Simulation summary

the reaction SiH3CH3* → CH3* + SiH3* on Co/Si-terminated CoSi(100) precovered with 3.4 CH2CHCH2 per nm², 1.17 nm² cell
functional: harmonic transition-state theory on optB88-vdW//rev-vdW-DF2
remark: the same calculation in rev-vdW-DF2 missed its lab check on clean surfaces' barriers; the layer rearranges into a higher form than its reference, and a lower one may exist
log10 of the forward rate constant in s⁻¹ (200 °C): -0.5
log10 of the forward rate constant in s⁻¹ (300 °C): 1.7
log10 of the forward rate constant in s⁻¹ (400 °C): 3.2
log10 of the backward rate constant in s⁻¹ (300 °C, per site at unit coverages): 5.3
log10 of the reaction probability per collision from the gas (300 °C, if the layer doesn't block it): -9.6

gaseous Ru(O)H, name: hydridooxoruthenium
functional: binary-encounter-Bethe (BEB) theory on Hartree-Fock orbitals with an ωB97M-V threshold
remark: not checked against measurements
electron-impact ionization rate coefficient (Maxwellian electrons, kT = 2 eV): 2.8e-16 m³/s
electron-impact ionization rate coefficient (Maxwellian electrons, kT = 3 eV): 1.9e-15 m³/s
electron-impact ionization rate coefficient (Maxwellian electrons, kT = 5 eV): 1.1e-14 m³/s
electron-impact ionization rate coefficient (Maxwellian electrons, kT = 10 eV): 5.2e-14 m³/s

bare Mo(110), band of the bend of CH bonded to two C and Ru (mixed with the C-C stretch of CH bonded to two C and Ru; the highest in wavenumber of 6 such; 2 modes per cell) at the reacting site after the step RuCp2 → Ru(C5H5)* + C5H5*, 1.1 nm² cell
functional: PBEsol
remark: such values missed their lab check in r2SCAN+rVV10; the product may have lower forms
harmonic wavenumber (intensity-weighted mean): 1404 cm-1

Si, nearest-neighbor Au$_{\mathrm{Si}}$–Cr$_{\mathrm{i}}$ pair, net spin moment: 3 μB for charge 0, 4 μB for charge -1
functional: r2SCAN
remark: one charge would lose its carrier to a band; such values missed their lab check
relaxation energy (charge 0, from the geometry of charge -1): 0.08 eV
Huang Rhys factor (charge 0, from the geometry of charge -1): 5.0
effective phonon energy (charge 0, along the 0/-1 configuration coordinate): 16 meV
relaxation energy (charge -1, from the geometry of charge 0): 0.05 eV
Huang Rhys factor (charge -1, from the geometry of charge 0): 3.3
effective phonon energy (charge -1, along the 0/-1 configuration coordinate): 15 meV

*CH$_{2}$CHNH$_{2}$ → *CHCHNH$_{2}$ + *H on NiAl(100) (Al-terminated)
functional: optB88-vdW//rev-vdW-DF2
remark: not checked against measurements
reaction energy (each species adsorbed separately): -0.27 eV

wurtzite AlN in P63mc, B on Al's site next to Y on Al's site, charge +1, spin 1/2, about Cs symmetry
functional: DD-PBE0 on HSE06 geometries
net spin on all the Al atoms: 0.01 electrons
net spin on all the B atoms: 0.00 electrons
net spin on all the N atoms: 0.99 electrons
net spin on all the Y atoms: 0.00 electrons

4H-SiC, Al$_{\mathrm{C}}$ center, at a hexagonal (h) C lattice site, total spin moment 2 μB in the +1 charge state and 1 μB in the 0 charge state
functional: HSE06
remark: the same atoms are lower as another defect; the spin is unsure; from an extrapolated curve; such barriers missed their lab check, and real ones can be far lower
classical capture barrier from the configuration-coordinate curves (electron capture at charge +1): 1.44 eV
classical capture barrier from the configuration-coordinate curves (hole capture at charge 0): 0.68 eV

clean RuO$_{2}$(110), ordered monolayer of C6H6O (R-OH → RO* + H*, R = phenyl, H* on a surface anion), molecular coverage 5.1 nm⁻², 2 per periodic cell
functional: rev-vdW-DF2
remark: not checked against measurements; r2SCAN+rVV10's magnetism here may be an artefact
work function of the uncoated surface: 5.68 eV

c-In$_{2}$O$_{3}$, nearest-neighbor Ga$_{\mathrm{In}}$–Mo$_{\mathrm{In}}$ pair, charge +1, spin 1, on the In site with 6 O at a mean 2.18 Å and the In site with 6 O at a mean 2.19 Å, about C1 symmetry, nucleus: In with 6 O at 2.16 to 2.27 Å, 3.38 Å from the atom with the most spin
functional: PBEsol on HSE06 geometries
remark: not a gapped ground state in this method
quadrupole coupling eQVzz/h of ¹¹⁵In: 173 MHz
net spin on the atom (in its Voronoi cell): 0.018 electrons

the reaction Ta(CH3)3Cl2* → Ta(CH3)3Cl* + Cl* on Si-terminated TaSi2(10-12) precovered with 6.5 CH3 per nm², 1.53 nm² cell
functional: harmonic transition-state theory on r2SCAN+rVV10//rev-vdW-DF2
remark: the same calculation in rev-vdW-DF2 missed its lab check on clean surfaces' barriers; the surface itself rearranges; the saddle has no imaginary mode on a rigid slab; the layer rearranges into a higher form than its reference, and a lower one may exist; may be too fast, as any rise to the separated fragments isn't counted
log10 of the forward rate constant in s⁻¹ (200 °C): -13.1
log10 of the forward rate constant in s⁻¹ (300 °C): -9.5
log10 of the forward rate constant in s⁻¹ (400 °C): -7.0

amorphous In-Ga-Zn oxide (In:Ga:Zn = 2:3:1), In atom (neighbours O at 2.09, 2.14, 2.15, 2.17 and 2.17 Å; nearest metal Zn at 3.09 Å; 6.31 Å from the defect) at an O vacancy holding one H (charge 0; as H on metal; the missing O was bonded to 1 In and 2 Ga; nearest metals Ga at 1.8 Å, Ga at 2.0 Å, In at 2.5 Å, In at 2.6 Å and Ga at 3.5 Å)
functional: HSE06 on r2SCAN geometries
remark: a learned potential made the glass; it may ionize in a larger cell; this form is never the stable one in HSE06
net s spin on the atom (in its PAW sphere): 0.006 electrons
net p spin on the atom (in its PAW sphere): 0.001 electrons
net d spin on the atom (in its PAW sphere): 0.000 electrons

amorphous Ga-Zn oxide (Ga:Zn = 5:1), O atom (bonded to 3 Ga; 3.12 Å from the defect) at an O vacancy (charge 0; the missing O was bonded to 3 Ga and 1 Zn; nearest metals Ga at 1.6 Å, Ga at 1.8 Å, Ga at 2.1 Å, Zn at 2.7 Å and Ga at 3.5 Å)
functional: r2SCAN
remark: not checked against measurements; a learned potential made the glass; with the core hole its sign may differ
initial-state O 1s binding-energy shift (relative to its element's mean in the defect-free film): -0.09 eV
initial-state O 1s binding-energy shift (relative to the same atom without the defect): -0.02 eV